Simulation summary

When a 2D sheet of ordered In0.5Ga0.5Se (bilayer, 180° twist, Se on top of Se) is calculated with SCAN (remark: doubtful), the ionisation energy is 5.66 eV.
When a 2D sheet of PbAt2 (parallel-stacked bilayer, At on top of Pb) is calculated with HSE12, the ionisation energy is 6.42 eV.
When a 2D sheet of LuOBr (parallel-stacked bilayer, Br on top of O) is calculated with r²SCAN+D4, the ionisation energy is 7.43 eV.
We ran HSE12s on a 2D sheet of Te2Se (two monolayers stacked with a 180° twist, tellurium above selenium) (remark: doubtful) and found that its ionisation energy is 5.85 eV.
When a 2D sheet of ordered InSe0.5S0.5 (untwisted bilayer, S facing a hollow of the other layer) is calculated with r²SCAN+D3(BJ) (remark: doubtful), the ionisation energy is 5.98 eV.
When a 2D sheet of WSTe is calculated with LDA (remark: doubtful), the ionisation energy is 4.54 eV.
We ran r²SCAN+rVV10 on a 2D sheet of CaTlSCl (parallel-stacked bilayer, Tl on top of S) (remark: doubtful) and found that its ionisation energy is 7.20 eV.
We ran r²SCAN+D3(BJ) on a 2D sheet of GaTeSiAs (two monolayers stacked with a 180° twist, tellurium above silicon) (remark: doubtful) and found that its ionisation energy is 5.54 eV.
We ran LDA on a 2D sheet of ZrSeHI (two monolayers stacked with a 180° twist, selenium above iodine) (remark: doubtful) and found that its ionisation energy is 2.96 eV.
When a 2D sheet of LaFI2 (two monolayers stacked with a 180° twist, iodine above lanthanum) is calculated with vdW-DF-cx, the ionisation energy is 6.50 eV.
When a 2D sheet of BSe (2L, θ = 180°, Se-over-hollow registry) is calculated with mBEEF, the ionisation energy is 5.87 eV.
We ran rev-vdW-DF2 on a 2D sheet of Sc2Se3 (bilayer, one layer rotated by 180°, Se over deeper-lying Se) and found that its ionisation energy is 6.37 eV.
When a 2D sheet of NbS2H (two monolayers stacked with a 180° twist, sulfur above niobium) is calculated with rev-vdW-DF2, the ionisation energy is 6.44 eV.
We ran MVS on a sheet of GaSe and found that its ionisation energy is 6.33 eV.
When a sheet of Sb2SSe2 (two layers, parallel, Se over Se) is calculated with rev-vdW-DF2, the ionisation energy is 5.49 eV.
We ran HSE06+D3 on a sheet of Sb2S2Te and found that its ionisation energy is 6.21 eV.
We ran rVV10 on a 2D sheet of SiP (two monolayers stacked with a 180° twist, phosphorus above silicon) and found that its ionisation energy is 5.59 eV.
We ran TASK on a sheet of VSe2H and found that its ionisation energy is 5.99 eV.
We ran LDA on a 2D sheet of GaAlSeS (bilayer, 0° twist, Se atop Se) (remark: doubtful) and found that its ionisation energy is 5.17 eV.
When a sheet of SrH2S2 (two layers, turned 180°, H over H) is calculated with HSE06+D3, the ionisation energy is 6.02 eV.
We ran sX-LDA on a 2D sheet of Te2As2S (bilayer, 0° twist, Te atop Te) and found that its ionisation energy is 5.18 eV.
When a 2D sheet of GeP (parallel-stacked bilayer with P directly above non-interfacial P) is calculated with LDA, the ionisation energy is 5.29 eV.
We ran LDA on a 2D sheet of Po3Bi2 (bilayer, 0° twist, Po atop Po) and found that its ionisation energy is 4.75 eV.
We ran rev-vdW-DF2 on a 2D sheet of HfSSe (parallel-stacked bilayer, Se on top of S) (remark: doubtful) and found that its ionisation energy is 5.89 eV.
When a 2D sheet of Mg2Ga2S5 is calculated with r²SCAN+D4, the ionisation energy is 5.74 eV.
When a 2D sheet of CrSCl (bilayer, 0° twist, Cl atop Cl) is calculated with LAK (remark: doubtful), the ionisation energy is 7.21 eV.
We ran HSEsol on a 2D sheet of PbZnSe2 (remark: doubtful) and found that its ionisation energy is 3.47 eV.
When a 2D sheet of SnZnS2 is calculated with r²SCAN (remark: doubtful), the ionisation energy is 4.22 eV.
We ran rVV10 on a sheet of SiS2 (two layers, turned 180°, S over a deeper S) and found that its ionisation energy is 6.61 eV.
When a 2D sheet of CaMgSbI (parallel-stacked bilayer, I on top of Ca) is calculated with LDA, the ionisation energy is 5.53 eV.
When a 2D sheet of SnAt2 (parallel-stacked bilayer, At on top of Sn) is calculated with rVV10, the ionisation energy is 5.51 eV.
We ran HSE06+D3 on a sheet of PbZnSeTe (two layers, parallel, Se over Zn) (remark: doubtful) and found that its ionisation energy is 5.75 eV.